When an O atom (of a hydroxyl; neighbours Ga at 1.91 Å (which has 4 O), Zn at 2.02 Å (4 O), In at 2.53 Å (5 O); H at 0.975 Å; 0.98 Å from the defect) at interstitial H (charge +1; as a hydroxyl; nearest metals Ga at 2.4 Å, Zn at 2.5 Å, Ga at 2.9 Å, In at 3.0 Å and In at 3.0 Å) in a-In–Ga–Zn–O with cation ratio In:Ga:Zn = 1:3:2 (broadening width 1 eV, energies corrected to reproduce the experimental peak in ZnO) is calculated with r2SCAN with a full core hole (remark: such values missed their lab check; a learned potential made the glass), the O K-edge absorption onset at a cross section of 0.25 Mb is 534.19 eV, the normalized first moment of the O K-edge XAS spectrum over 528–548 eV is 539.23 eV and the energy of the absorption maximum in the single-peaked O K-edge spectrum is 537.1 eV.
When interstitial O at the (11-21)[1-100] symmetric tilt grain boundary in hcp Ti (0.25 nm² of boundary per O atom, tensile test along the boundary normal at T = 0 K, in-plane lattice constants held fixed, 36-site bicrystal, shortest in-plane dimension 5.1 Å, boundary separation 13 Å) is calculated with r2SCAN (remark: a lower structure of the boundary may exist; the cell's two boundaries interact; the boundary hardly binds this guest, so it's unlikely to reach this coverage; a rearranged structure's, as it gave way in part first, so it may depend much on the loading steps; a magnetic state lies lower at the highest stress), the mean lateral stress σ_lat at the normal-stress peak, tension positive is 13.7 GPa and the τ on the boundary plane at the highest normal stress is 0.8 GPa.
We ran HSE06 on a nearest-neighbor Cl_C–V_Si pair in 4H-SiC (C_h–Si_k site pair, total magnetization 1 μ_B (q = 0) and 0 μ_B (q = -1)) (remark: such values missed their lab check) and found that its photoluminescence linewidth at 0 K for recombination of a conduction-band electron with the defect in charge state 0 is 0.41 eV.
When the aqueous cleavage of the Si-N bond of Si(OH)3-NHSiH3 (a cluster model of silicon nitride) by acid hydrolysis with H3O⁺ (1 further explicit water, etchant at 1 mol/L, associative path) is calculated with ωB97M-V/C-PCM//B3LYP-D4 (remark: this method missed its lab check; with so few waters the separated reactants lie too high, so the etchant seems too reactive), the Gibbs energy change ΔG for forming the prereaction complex from the separated reactants at 25 °C is -4.1 kJ mol⁻¹, the Gibbs free energy change at 25 °C from the separated reactants to transition state 1 (Si-O bond-forming step) is -0.1 kJ mol⁻¹, the ΔGIM relative to the sum of the isolated reactants (adduct intermediate, T = 25 °C) is -4.3 kJ mol⁻¹, the Gibbs free energy of TS2 (Si–N bond cleavage with H transfer) relative to the separated reactants at 25 °C is 15.4 kJ mol⁻¹ and the free energy of the product complex with respect to the isolated reactants at 25 °C is -66.3 kJ mol⁻¹.
When the reaction Be (adatom) + In (top layer) → Be (top layer) + In (adatom) (incorporation of an adatom) on InAs(110) clean surface (A = 1.57 nm² per surface cell) is calculated with rev-vdW-DF2//r2SCAN+rVV10 (remark: not checked against measurements), the reaction energy for incorporation (negative = exothermic) is -1.92 eV.
We ran rev-vdW-DF2 on the band of the symmetric Ge-Si stretch of SiH2 bonded to two Ge (one mode per cell) at the reacting site before the step SiH2* → SiH* + H* (bridging neighbouring atoms of two dimers in one row (Ge and Ge)) on otherwise clean Si(001) (2 × 1), top layer Ge (in-plane cell area of 2.4 nm²) and found that its mean length of the bonds involved in the stretch is 2.468 Å.
We ran PBEsol on rescaled r2SCAN geometries on an isolated 1.12 nm thick (100) slab of TaC (#225) (thickness of 5 atomic planes) (remark: not checked against measurements) and found that its excess energy with respect to bulk at 0 K is 0.225 eV/atom and its excess energy normalized by the nominal surface area at 0 K is 1.83 J m⁻².
When Ge_3≡Ge• with added F near the interface of nitrided GeO2 on Ge(001) (distance from interface 2 into the Ge: 0.9 Å) is calculated with TASK (remark: one site in one model; one charge is only metastable; a lower structure may be missing; the same calculation in HSE06 missed its lab check), the ε(0/-2) − E_VBM, Ge is 1.65 eV.
When an O atom (bonded to 2 In and 1 Ga; 1.61 Å from the defect) at an O vacancy (charge +2; the missing O was bonded to 3 In; nearest metals In at 1.8 Å, In at 2.1 Å, In at 2.5 Å, In at 3.3 Å and Ga at 3.3 Å) in amorphous In-Ga oxide (In:Ga = 2:1) is calculated with HSE06 on r2SCAN geometries (remark: such values missed their lab check; a learned potential made the glass; includes a lasting rearrangement of the glass), the ¹⁷O quadrupole coupling constant (C_Q) is 4.89 MHz.
We ran r2SCAN+rVV10 on the point defect Fe_Al in Al2SbAs (#115) (alloy with ordered site occupancies) and found that its number of unpaired electrons in the 0 charge state is 5, its number of unpaired electrons in the -1 charge state is 4, its on-site magnetic moment of Fe in the 0 charge state, integrated over the PAW sphere is 3.55 Bohr magnetons and its on-site magnetic moment of Fe in the -1 charge state, integrated over the PAW sphere is 3.27 Bohr magnetons.
When a Ga atom (neighbours O at 1.83, 1.84, 1.84 and 1.87 Å; nearest metal Ga at 2.86 Å; 2.46 Å from the defect) at an O vacancy (charge +2; the missing O was bonded to 3 Ga; nearest metals Ga at 2.2 Å, Ga at 2.4 Å, Ga at 2.5 Å, Ga at 2.5 Å and Ga at 2.8 Å) in amorphous Ga-Zn oxide (Ga:Zn = 5:1) is calculated with HSE06 on r2SCAN geometries (remark: such values missed their lab check; a learned potential made the glass; includes a lasting rearrangement of the glass), the C_Q (e²qQ/h) of ⁷¹Ga is 11.0 MHz and the electric-field-gradient (EFG) asymmetry η is 0.31.
When Ba on Si's site in Si2CN4 (Aea2) is calculated with r2SCAN with HSE06 band edges (remark: the host's gap may be too narrow), the (-/0) level relative to the valence band maximum is 1.36 eV, the (-/0) level's depth below the conduction band minimum is 4.41 eV, the (2-/-) level relative to the valence band maximum is 2.17 eV and the (2-/-) level's depth below the conduction band minimum is 3.60 eV.
We ran r2SCAN+rVV10 on the short-circuited RuO2(100)/Pca2_1-Hf0.5Zr0.5O2(001)/RuO2(100) heterostructure with each electrode terminated by its O plane (8 cation planes thick, ordered alloy, rutile RuO2 strained to fit the film, abrupt single-domain model, polarization counted from cubic fluorite, with 1/2 O removed and 1/2 N added for each outermost cation at its top interface, polarized away from the top interface, at the interface that the polarization points toward) (remark: not checked against measurements; an electrode reconstructed; the film reconstructed here) and found that its number of contacts from film Zr to electrode Ru, normalized by interface area is 7.6 per nm², its minimum distance between Zr in the film and Ru in the electrode is 2.93 Å and its interatomic distance averaged over Zr(film)···Ru(electrode) contacts is 3.22 Å.
We ran rev-vdW-DF2 on r2SCAN+rVV10 geometries on the reaction Si-O + HCl → Si-Cl + H-O of one molecule with one Si-O bond in amorphous La2Si2O7 (at one 1.69 Å bond picked as typical, with the attacked Si bonded to 4 O, and the leaving O to 2 Si and 1 La at angles of 90° and 135° to the bond) (remark: the same calculation in r2SCAN+rVV10 missed its lab check on reaction energies; a learned potential made the glass; other bonds change too; the search is unsure in glasses with a metal; includes a lasting rearrangement of the glass) and found that its net reaction energy E_rxn (reference: molecule in vacuum and empty glass matrix, negative values favorable) is 2.74 eV.
We ran PBEsol on Co diffusion in bulk hcp Ru (remark: the same calculation in r2SCAN missed its lab check) and found that its total activation energy for diffusion is 5.19 eV.
When Ru(CO)4(ads) on RuAl(100) (Al-term., 7.4 CO/nm² preadsorbed) (in-plane cell area 1.07 nm²) is calculated with optB88-vdW//rev-vdW-DF2 (remark: a rough estimate, and no saddle), the penetration barrier through the adlayer, relative to the gas-phase molecule is 0.16 eV.
When the decomposition of SiBr2Cl* into SiBrCl* and Br* over the Mo/Si-terminated (110) facet of MoSi2 in its tetragonal phase is calculated with harmonic transition-state theory on r2SCAN+rVV10//rev-vdW-DF2 (remark: the same calculation in rev-vdW-DF2 missed its lab check on barriers), the lg(k_fwd/s⁻¹) at 200 °C is 10.6, the lg(k_fwd/s⁻¹) at 300 °C is 11.0, the lg(k_fwd/s⁻¹) at 400 °C is 11.2 and the base-10 logarithm of the per-site reverse rate constant in s⁻¹ at 300 °C and unit coverages is 8.7.
When the reaction Si-CH3 + CH3OH → Si-OCH3 + CH4 of one molecule with one Si-CH3 bond in amorphous organosilicate dielectric (SiCOH) averaging 0.33 methyl groups per silicon atom (simulated as Si30C10O55H30) (representative Si–C bond (1.83 Å), attacked Si bonded to O at 1.61, 1.63 and 1.65 Å and to C at 1.83 Å, leaving C with 3 H and 1 Si at 110°, 111° and 112° to the bond) is calculated with r2SCAN+rVV10 (remark: not checked against measurements; the glass is a bond-switching model), the insertion energy of the intact molecule from the gas phase to a site beside the bond in the empty glass is -0.49 eV.
When Ge migration by the vacancy mechanism in Mo3Si (Pm-3n) (on Mo's site, paired with a vacancy of Mo) is calculated with r2SCAN (remark: this method missed its lab check; an upper bound), the activation energy of diffusion at a fixed vacancy concentration is 1.62 eV.
We ran HSE06-D3(BJ)//r2SCAN+rVV10 on the reaction Al* + 3 F* + 2 SiBr4(g) → Al vacancy + AlFBr2(g) + 2 SiFBr3(g) at a top Al atom (originally bonded to 6 F) on six-coordinate site of α-AlF3(01-12) (surface area of 1.92 nm² per cell) (remark: r2SCAN+rVV10 missed its lab check on which materials etch) and found that its ΔE_overall per atom removed is 4.76 eV.
We ran r2SCAN+rVV10 on the reaction Ta(NMe2)5 → Ta(NMe2)4* + NMe2* (dissociative adsorption) on bare TiN(100) (1.16 nm² cell) (remark: this method missed its lab check on barriers; crowded by its periodic images; its electronic state is in doubt; the path was followed in a higher electronic state) and found that its activation energy with respect to the adsorbed reactant is 0.38 eV, its relative energy of the transition state (zero = separated reactants) is -1.61 eV, its Ea,rev is 0.26 eV and its energetic span of the reaction path (largest rise from any state to a later one) is 0.38 eV.
We ran RPBE on PBEsol geometries on Bi on Rh's site at the 1/2⟨110⟩ edge dislocation in Rh (Fm-3m) (Burgers vector 1/2⟨110⟩, line along ⟨112⟩, glide plane (111), one defect per 9.3 Å of line) (remark: the same calculation in r2SCAN missed its lab check in other metals) and found that its Eb to the dislocation, positive if attractive is 0.95 eV.
We ran HSE06 on Ca on Ga's site next to Li on Ga's site in wurtzite GaN (P63mc) (charge -2, spin 1/2, about Cs symmetry, nucleus: Ga with 4 N at 1.94 to 1.96 Å, 3.35 Å from the atom with the most spin) and found that its ⁶⁹Ga nuclear quadrupole coupling eQV_zz/h is 5.03 MHz, its EFG asymmetry (Vxx − Vyy)/Vzz is 0.77, its Voronoi spin population of the atom is -0.001 electrons and its p contribution to the site's PAW-sphere spin magnetisation is -0.001 electrons.
We ran rev-vdW-DF2 on r2SCAN+rVV10 geometries on the reaction Ti-O + H2 → Ti-H + H-O of one molecule with one Ti-O bond in SrTiO3 (amorphous) (at one 1.84 Å bond picked for a low product, with the attacked Ti bonded to 5 O, and the leaving O to 1 Ti and 4 Sr at angles of 89°, 95°, 105° and 159° to the bond) (remark: the same calculation in r2SCAN+rVV10 missed its lab check on reaction energies; a learned potential made the glass; other bonds change too; the search is unsure in glasses with a metal; reducing the cations instead may be far more favourable; the attacked bond doesn't fully break) and found that its net reaction energy E_rxn (reference: molecule in vacuum and empty glass matrix, negative values favorable) is 0.27 eV.
When V_Si with 4 H atoms added, near the interface of Si4O5N2 on Si(001) (distance from interface 1 into the Si: 1.0 Å) is calculated with r2SCAN (remark: one site in one model; not checked against measurements), the energy released on binding 4 free H atoms at constant charge 0 is 11.79 eV, the energy released on binding 4 free H atoms, EF = E_VBM of Si is 11.62 eV, the dissociation energy into 4 free H atoms, Fermi level at midgap of Si is 11.79 eV and the binding energy w.r.t. 4 gas-phase H atoms (positive when bound), Fermi level at the conduction band edge of Si is 11.79 eV.
We ran r2SCAN on an O atom (bonded to 3 Ga; 2.91 Å from the defect) at interstitial H (charge +1; as a hydroxyl; nearest metals Ga at 2.4 Å, Ga at 2.5 Å, Ga at 3.0 Å, Ga at 3.1 Å and Ga at 3.2 Å) in a-Ga2O3 (remark: such values missed their lab check; a learned potential made the glass) and found that its ¹⁷O quadrupole coupling constant (C_Q) is 5.84 MHz and its electric-field-gradient (EFG) asymmetry η is 0.24.
We ran DD-PBE0 on r2SCAN geometries on an extra Ti atom in hydrogenated amorphous silicon nitride (SiN:H) with 20% H (charge +3, Fermi level at mid-gap, mean over cells' lowest sites) (remark: not checked against measurements; the glass is a bond-switching model) and found that its E_sol (ref. free Ti atom) is -2.54 eV.
When Re on Ti's site in Pb2ZrTiO6 (R3m) is calculated with DD-RSH-CAM (remark: this charge state isn't settled), the nearest-neighbor Re-O distance (charge state +3) is 1.79 Å, the displacement of Re from the lattice site in charge state +3 is 0.11 Å, the nearest-neighbor Re-O distance (charge state +2) is 1.76 Å, the displacement of Re from the lattice site in charge state +2 is 0.11 Å, the nearest-neighbor Re-O distance (charge state +1) is 1.88 Å and the displacement of Re from the lattice site in charge state +1 is 0.10 Å.
We ran binary-encounter-Bethe (BEB) theory on G0W0 levels//ωB97X-D3(BJ) on gaseous SiCl4 (name: silicon tetrachloride) (remark: not checked against measurements) and found that its electron-impact ionisation rate coefficient for Maxwellian electrons at kT = 2 eV is 1.9e-16 m³/s, its electron-impact ionisation rate coefficient for Maxwellian electrons at kT = 3 eV is 2.2e-15 m³/s, its electron-impact ionisation rate coefficient for Maxwellian electrons at kT = 5 eV is 1.8e-14 m³/s and its electron-impact ionisation rate coefficient for Maxwellian electrons at kT = 10 eV is 1e-13 m³/s.
When the aqueous cleavage of the Si-N bond of SiCl(OH)2-NHSiH3 (a cluster model of nitride with leftover Cl) by F⁻ with NH4⁺ (3 further explicit waters, etchant at 1 mol/L, its parts already together, associative path) is calculated with ωB97M-V/SMD//B3LYP-D4 (remark: this method missed its lab check; ωB97M-V's Si-N barriers are far below those from measured etch rates), the gas-phase electronic contribution to the activation free energy at 25 °C is 52.5 kJ mol⁻¹, the continuum solvation component of the Gibbs free energy barrier at 25 °C is 14.0 kJ mol⁻¹, the zero-point correction to the Gibbs free energy barrier at 25 °C is -8.3 kJ mol⁻¹, the thermal enthalpy part of the Gibbs energy barrier at 25 °C is -5.4 kJ mol⁻¹ and the −TΔS‡ at 25 °C is 13.3 kJ mol⁻¹.
When an O atom (bonded to 3 Ga at 1.85 to 1.92 Å) in amorphous Ga-Zn oxide (Ga:Zn = 2:1) (defect-free, quenched sample 7) is calculated with HSE06 on r2SCAN geometries (remark: such values missed their lab check; a learned potential made the glass), the ¹⁷O quadrupole coupling constant (C_Q) is 6.80 MHz.
We ran r2SCAN on H interstitial migration in NbB2 (#191) (highest saddle point for diffusion in the (001) plane, H coordinated by 2 B) (remark: the real crystal is probably full of vacancies, unlike this ideal one) and found that its d_min(H-B) is 1.33 Å, its H offset from the nearest ideal B position is 1.22 Å and its H jump distance is 1.00 Å.